DFT results

titanium disilicide [Fddd], isolated [100] nanowire with a diameter of 0.47 nm, made, a < b < c setting, 6 atoms per wire unit cell, composition Ti$_{2}$Si$_{4}$, T = 300 K, transport along the wire axis by PBEsol on rescaled r²SCAN geometries (remark: not checked against measurements; partly reconstructed from the ideal cut; another spin state competes) -> ballistic conductance for a Fermi level shift of -0.2 eV 0.632 G₀, ballistic conductance for a Fermi level shift of -0.1 eV 1.18 G₀, ballistic conductance for a Fermi level shift of +0.1 eV 1.10 G₀, ballistic conductance for a Fermi level shift of +0.2 eV 1.66 G₀
ruthenium monoaluminide [Pm$\bar{3}$m], isolated [111] nanowire with a diameter of 1.56 nm, made, 74 atoms per unit cell, composition Al$_{37}$Ru$_{37}$, T = 300 K, transport along the wire axis by r2SCAN (remark: not checked against measurements; magnetic here, unlike the bulk, perhaps spuriously; functionals differ widely on its moments; the k-mesh may miscount a channel) -> G$_{ball}$ 11.8 G₀, ballistic conductance per unit area 0.483 ×10¹⁵ S/m², ballistic conductance per unit area relative to bulk 0.348, electrical conductivity normalized to the bulk value for the same constant relaxation time 0.143, ratio of majority-spin to total ballistic conductance 41 %
CoAl [Pm-3m], free-standing 0.96 nm diameter [100] nanowire, 18 atoms per repeat, as Al9Co9, 300 K, current along the wire by PBEsol (remark: not checked against measurements) -> ballistic conductance for a Fermi level shift of -0.2 eV 8.20 G₀, ballistic conductance for a Fermi level shift of -0.1 eV 7.52 G₀, ballistic conductance for a Fermi level shift of +0.1 eV 6.67 G₀, ballistic conductance for a Fermi level shift of +0.2 eV 6.61 G₀
PtAl [P213], free-standing 0.95 nm diameter [110] nanowire, 34 atoms per repeat, as Al17Pt17, 300 K, current along the wire by RPBE on rescaled r²SCAN geometries (remark: not checked against measurements; partly reconstructed from the ideal cut) -> G$_{ball}$ 1.54 G₀, ballistic conductance per unit area 0.162 ×10¹⁵ S/m², ballistic conductance per unit area relative to bulk 0.717, electrical conductivity normalized to the bulk value for the same constant relaxation time 0.581
tungsten silicide [I4/mmm], isolated [110] nanowire with a diameter of 1.65 nm, made, 72 atoms per unit cell, composition W$_{24}$Si$_{48}$, T = 300 K, transport along the wire axis by RPBE on rescaled r²SCAN geometries (remark: not checked against measurements; functionals differ widely on its moments; its moments gain little, and may vanish with more k-points; the k-mesh may miscount a channel) -> G$_{ball}$ 4.79 G₀, ballistic conductance per unit area 0.171 ×10¹⁵ S/m², ballistic conductance per unit area relative to bulk 1.29, electrical conductivity normalized to the bulk value for the same constant relaxation time 0.270, ratio of majority-spin to total ballistic conductance 55 %
tantalum metal [Im$\bar{3}$m], isolated [111] nanowire with a diameter of 0.98 nm, made, 12 atoms per unit cell, T = 300 K, transport along the wire axis by r2SCAN (remark: not checked against measurements; magnetic here, unlike the bulk, perhaps spuriously; functionals differ widely on its moments) -> G$_{ball}$ 9.27 G₀, ballistic conductance per unit area 0.947 ×10¹⁵ S/m², ballistic conductance per unit area relative to bulk 0.555, electrical conductivity normalized to the bulk value for the same constant relaxation time 0.425, ratio of majority-spin to total ballistic conductance 38 %
Ag [Fm-3m], free-standing 0.55 nm diameter [110] nanowire, 4 atoms per repeat, 300 K, current along the wire by PBEsol + non-self-consistent spin-orbit coupling on rescaled r²SCAN geometries (remark: not checked against measurements) -> G$_{ball}$ 3.00 G₀, ballistic conductance per unit area 1.00 ×10¹⁵ S/m², ballistic conductance per unit area relative to bulk 1.08, electrical conductivity normalized to the bulk value for the same constant relaxation time 1.06
AlIr [Pm$\bar{3}$m], isolated [100] nanowire with a diameter of 0.96 nm, made, 16 atoms per unit cell, composition Al$_{8}$Ir$_{8}$, T = 300 K, transport along the wire axis by r2SCAN (remark: not checked against measurements) -> ballistic conductance for a Fermi level shift of -0.2 eV 8.98 G₀, ballistic conductance for a Fermi level shift of -0.1 eV 8.78 G₀, ballistic conductance for a Fermi level shift of +0.1 eV 6.42 G₀, ballistic conductance for a Fermi level shift of +0.2 eV 5.71 G₀
MoSi2 [I4/mmm], free-standing 0.56 nm diameter [100] nanowire, 6 atoms per repeat, as Mo2Si4, 300 K, current along the wire by r2SCAN (remark: not checked against measurements; partly reconstructed from the ideal cut) -> ballistic conductance for a Fermi level shift of -0.2 eV 2.56 G₀, ballistic conductance for a Fermi level shift of -0.1 eV 1.83 G₀, ballistic conductance for a Fermi level shift of +0.1 eV 1.61 G₀, ballistic conductance for a Fermi level shift of +0.2 eV 4.11 G₀
CuAl2 [I4/mcm], free-standing 0.62 nm diameter [110] nanowire, 18 atoms per repeat, as Al12Cu6, 300 K, current along the wire by r2SCAN (remark: not checked against measurements; magnetic here, unlike the bulk, perhaps spuriously; another spin state competes) -> G$_{ball}$ 4.88 G₀, ballistic conductance per unit area 1.24 ×10¹⁵ S/m², ballistic conductance per unit area relative to bulk 1.42, electrical conductivity normalized to the bulk value for the same constant relaxation time 1.29, ratio of majority-spin to total ballistic conductance 61 %
titanium trialuminide [I4/mmm], isolated [110] nanowire with a diameter of 0.61 nm, made, D022 structure, 10 atoms per repeat, as Al7Ti3, 300 K, current along the wire by r2SCAN (remark: not checked against measurements; magnetic here, unlike the bulk, perhaps spuriously; very sensitive to the Fermi level) -> ballistic conductance for a Fermi level shift of -0.2 eV 2.58 G₀, ballistic conductance for a Fermi level shift of -0.1 eV 2.39 G₀, ballistic conductance for a Fermi level shift of +0.1 eV 1.04 G₀, ballistic conductance for a Fermi level shift of +0.2 eV 1.58 G₀
zirconium mononitride [Fm$\bar{3}$m], isolated [100] nanowire with a diameter of 0.63 nm, made, 12 atoms per unit cell, composition Zr$_{6}$N$_{6}$, T = 300 K, transport along the wire axis by PBEsol + non-self-consistent spin-orbit coupling on rescaled r²SCAN geometries (remark: not checked against measurements) -> G$_{ball}$ 3.99 G₀, ballistic conductance per unit area 0.996 ×10¹⁵ S/m², ballistic conductance per unit area relative to bulk 0.947, electrical conductivity normalized to the bulk value for the same constant relaxation time 0.720
gold [Fm$\bar{3}$m], isolated [111] nanowire with a diameter of 0.56 nm, made, 10 atoms per unit cell, T = 300 K, transport along the wire axis by PBEsol on rescaled r²SCAN geometries (remark: not checked against measurements; partly reconstructed from the ideal cut) -> G$_{ball}$ 3.00 G₀, ballistic conductance per unit area 0.966 ×10¹⁵ S/m², ballistic conductance per unit area relative to bulk 1.13, electrical conductivity normalized to the bulk value for the same constant relaxation time 0.989
Mo2N [I41/amd], free-standing 0.59 nm diameter [001] nanowire, 18 atoms per repeat, as Mo12N6, 300 K, current along the wire by PBEsol + non-self-consistent spin-orbit coupling on rescaled r²SCAN geometries (remark: not checked against measurements) -> ballistic conductance for a Fermi level shift of -0.2 eV 1.97 G₀, ballistic conductance for a Fermi level shift of -0.1 eV 1.47 G₀, ballistic conductance for a Fermi level shift of +0.1 eV 0.883 G₀, ballistic conductance for a Fermi level shift of +0.2 eV 1.67 G₀
trimolybdenum silicide [Pm$\bar{3}$n], isolated [111] nanowire with a diameter of 0.42 nm, made, 8 atoms per unit cell, composition Mo$_{6}$Si$_{2}$, T = 300 K, transport along the wire axis by r2SCAN (remark: not checked against measurements; partly reconstructed from the ideal cut) -> ballistic conductance for a Fermi level shift of -0.2 eV 0.0229 G₀, ballistic conductance for a Fermi level shift of -0.1 eV 0.0005 G₀, ballistic conductance for a Fermi level shift of +0.1 eV 0.0009 G₀, ballistic conductance for a Fermi level shift of +0.2 eV 0.0397 G₀
iridium monosilicide [Pnma], isolated [010] nanowire with a diameter of 0.58 nm, made, 6 atoms per unit cell, composition Ir$_{3}$Si$_{3}$, T = 300 K, transport along the wire axis by r2SCAN (remark: not checked against measurements; magnetic here, unlike the bulk, perhaps spuriously; its moments gain little, and may vanish with more k-points) -> G$_{ball}$ 1.86 G₀, ballistic conductance per unit area 0.552 ×10¹⁵ S/m², ballistic conductance per unit area relative to bulk 0.811, electrical conductivity normalized to the bulk value for the same constant relaxation time 0.707, ratio of majority-spin to total ballistic conductance 48 %
tantalum mononitride [P$\bar{6}$m2], isolated [10$\bar{1}$0] nanowire with a diameter of 0.57 nm, made, 12 atoms per unit cell, composition Ta$_{6}$N$_{6}$, T = 300 K, transport along the wire axis by PBEsol + non-self-consistent spin-orbit coupling on rescaled r²SCAN geometries (remark: not checked against measurements; gapped, so only thermal carriers conduct and the value is very unsure; run without spin, though it may be magnetic) -> G$_{ball}$ 0.0795 G₀, ballistic conductance per unit area 0.0245 ×10¹⁵ S/m², ballistic conductance per unit area relative to bulk 1.29, electrical conductivity normalized to the bulk value for the same constant relaxation time 0.382
osmium [P6$_{3}$/mmc], isolated [10$\bar{1}$0] nanowire with a diameter of 0.48 nm, made, 6 atoms per unit cell, T = 300 K, transport along the wire axis by r2SCAN (remark: not checked against measurements; magnetic here, unlike the bulk, perhaps spuriously) -> ballistic conductance for a Fermi level shift of -0.2 eV 2.99 G₀, ballistic conductance for a Fermi level shift of -0.1 eV 2.92 G₀, ballistic conductance for a Fermi level shift of +0.1 eV 2.18 G₀, ballistic conductance for a Fermi level shift of +0.2 eV 1.96 G₀
tantalum monophosphide [I4$_{1}$md], isolated [110] nanowire with a diameter of 1.24 nm, made, 36 atoms per unit cell, composition Ta$_{18}$P$_{18}$, T = 300 K, transport along the wire axis by PBEsol on rescaled r²SCAN geometries (remark: not checked against measurements; partly reconstructed from the ideal cut; the k-mesh may miscount a channel) -> ballistic conductance for a Fermi level shift of -0.2 eV 4.65 G₀, ballistic conductance for a Fermi level shift of -0.1 eV 4.54 G₀, ballistic conductance for a Fermi level shift of +0.1 eV 3.63 G₀, ballistic conductance for a Fermi level shift of +0.2 eV 3.80 G₀
NbP [I41md], free-standing 0.78 nm diameter [100] nanowire, 10 atoms per repeat, as Nb5P5, 300 K, current along the wire by RPBE on rescaled r²SCAN geometries (remark: not checked against measurements) -> G$_{ball}$ 3.45 G₀, ballistic conductance per unit area 0.551 ×10¹⁵ S/m², ballistic conductance per unit area relative to bulk 8.89, electrical conductivity normalized to the bulk value for the same constant relaxation time 7.72
copper [Fm$\bar{3}$m], isolated [100] nanowire with a diameter of 0.75 nm, made, 14 atoms per unit cell, T = 300 K, transport along the wire axis by PBEsol on rescaled r²SCAN geometries (remark: not checked against measurements) -> ballistic conductance for a Fermi level shift of -0.2 eV 4.36 G₀, ballistic conductance for a Fermi level shift of -0.1 eV 5.71 G₀, ballistic conductance for a Fermi level shift of +0.1 eV 7.88 G₀, ballistic conductance for a Fermi level shift of +0.2 eV 7.73 G₀
scandium trialuminide [Pm$\bar{3}$m], isolated [110] nanowire with a diameter of 1.55 nm, made, 64 atoms per unit cell, composition Al$_{48}$Sc$_{16}$, T = 300 K, transport along the wire axis by r2SCAN (remark: not checked against measurements) -> ballistic conductance for a Fermi level shift of -0.2 eV 9.45 G₀, ballistic conductance for a Fermi level shift of -0.1 eV 6.56 G₀, ballistic conductance for a Fermi level shift of +0.1 eV 8.57 G₀, ballistic conductance for a Fermi level shift of +0.2 eV 6.99 G₀
rhodium monosilicide [P2$_{1}$3], isolated [100] nanowire with a diameter of 1.15 nm, made, 38 atoms per unit cell, composition Rh$_{19}$Si$_{19}$, T = 300 K, transport along the wire axis by r2SCAN (remark: not checked against measurements) -> ballistic conductance for a Fermi level shift of -0.2 eV 3.95 G₀, ballistic conductance for a Fermi level shift of -0.1 eV 3.71 G₀, ballistic conductance for a Fermi level shift of +0.1 eV 3.40 G₀, ballistic conductance for a Fermi level shift of +0.2 eV 3.63 G₀
molybdenum [Im$\bar{3}$m], isolated [100] nanowire with a diameter of 0.44 nm, made, 3 atoms per unit cell, T = 300 K, transport along the wire axis by PBEsol on rescaled r²SCAN geometries (remark: not checked against measurements; partly reconstructed from the ideal cut) -> ballistic conductance for a Fermi level shift of -0.2 eV 1.21 G₀, ballistic conductance for a Fermi level shift of -0.1 eV 1.72 G₀, ballistic conductance for a Fermi level shift of +0.1 eV 1.62 G₀, ballistic conductance for a Fermi level shift of +0.2 eV 1.93 G₀